First-principles data

crystal & symmetry & case & method & remark & result \\
\hline
gas-phase addition reaction of CrO2Cl2 with CH3OH giving Cr(OHCH2O)(OH)Cl2 & - & - & CCSD(T)//ωB97X-D3(BJ) & not checked against measurements & H(products) − H(reactants) at 298 K -163.6 kJ/mol \\
Co_Ni at the (111) twin boundary of MnP-type NiSi & - & one solute atom per 1.14 nm² & DFT-PBEsol & not checked against measurements & energy change on moving the solute from a substitutional site in bulk NiSi to the most stable segregation site 0.05 eV \\
amorphous oxide with a metal composition of In:Ga:Zn = 1:3:6 & - & Zn atom (bonded to 4 O; 2.60 Å from the defect) at interstitial H (charge -1; as H on metal; nearest metals Zn at 1.6 Å, Zn at 1.8 Å, Zn at 2.6 Å, Ga at 2.9 Å and Ga at 3.4 Å) & HSE06 on r²SCAN geometries & such values missed their lab check; a learned potential made the glass; usually not the lowest form at this charge; includes a lasting rearrangement of the glass; the sign means little, as η is near 1 & C_Q(⁶⁷Zn) -36.8 MHz \\
orthorhombic titanium disilicide & Cmcm & rhenium diffusing by the vacancy mechanism, on Ti's site, paired with a vacancy of Ti, axes a < c < b & optB86b-vdW on r²SCAN geometries & not checked against measurements; an upper bound; activation energies built on it missed their lab check & activation energy for migration in the [001] direction 4.65 eV; in-plane (010) migration barrier, upper bound 5.22 eV; upper bound on the barrier to 3D long-range migration, Em 6.56 eV; maximum saddle-point energy of the dopant-moving jumps, with the lowest dopant–vacancy pair as zero 4.01 eV \\
polar orthorhombic Hf0.5Zr0.5O2 (space group 29) with cation-site Tb at 6.25% and compensating O vacancies on 1.56% of the O sublattice & - & stress-free, one quasi-random Hf15Zr15Tb2O63 cell, single domain, axis 1 the long one and 3 along the polarization as counted from fluorite & DFT-PBEsol & not checked against measurements & piezoelectric tensor element e33 -1.37 C/m²; piezoelectric tensor element e31 -1.26 C/m²; piezoelectric tensor element e32 -1.52 C/m²; piezoelectric tensor element e15 -0.19 C/m²; piezoelectric tensor element e24 0.69 C/m² \\
wurtzite aluminium nitride & - & antisite aluminum on the nitrogen sublattice (Al(N)), net spin 3 μB at charge +1 and 2 μB at charge 0 & DFT-HSE06 & the carrier changes its orbital on the way; such barriers missed their lab check, and real ones can be far lower & Marcus barrier for conduction-band electron capture by the +1 charge state 0.55 eV; Marcus-theory energy barrier to hole capture, initial charge 0 2.46 eV \\
amorphous oxide with a metal composition of In:Ga:Zn = 4:2:3 & - & In atom (neighbours O at 2.17, 2.17, 2.17, 2.21, 2.22 and 2.35 Å; nearest metal Zn at 2.94 Å; 4.78 Å from the defect) at an O vacancy holding one H (charge 0; as H on metal; the missing O was bonded to 1 In, 1 Ga and 2 Zn; nearest metals Zn at 1.8 Å, Ga at 1.9 Å, Zn at 2.1 Å, In at 2.6 Å and Zn at 3.3 Å) & HSE06 on r²SCAN geometries & not checked against measurements; a learned potential made the glass; it may ionize in a larger cell; this method's Ga and In couplings were 30 to 70% too small in two measured radicals; the isotropic part lacks core polarization; this form is never the stable one in HSE06 & isotropic hyperfine parameter a for In-115 213 MHz; principal value of A(¹¹⁵In) with the smallest magnitude 211 MHz; A_mid(¹¹⁵In) (hyperfine principal value of intermediate magnitude) 211 MHz; ¹¹⁵In HFCC (largest-magnitude principal component) 219 MHz \\
fluorinated α-phase Al2O3(0001) with 15.3 F per square nanometre & - & reaction Al(SCH3)3* → Al vacancy + Al(SCH3)3(g) at a top Al atom (originally bonded to 3 O and 3 F), 1.37 nm² cell & ωB97M-V//r²SCAN+rVV10 & not checked against measurements & desorption energy of the etching product 1.43 eV \\